Simulation summary

With PBEsol on HSE06 geometries, we obtain for N on O's site next to W on In's site in InGaZnO4 [P2/m] (Ga and Zn ordered in rows, charge +1, spin 1/2, on the In site with 6 O at a mean 2.19 Å and the O site with 1 Ga and 3 In at a mean 2.15 Å, about Cs symmetry, nucleus: W with 1 N at 1.80 Å and 5 O at 2.02 to 2.33 Å, part of the defect and with the most spin) (remark: transition-metal guests' couplings missed their lab check; sensitive to the k-mesh; much of the isotropic part may be the PAW potential's error; the PAW potential made test molecules' isotropic parts too large; rough, as it's sensitive to the k-mesh; the orbital term is left out, and may be large; the isotropic part lacks core polarization) a tungsten-183 isotropic HFCC of 21.3 MHz.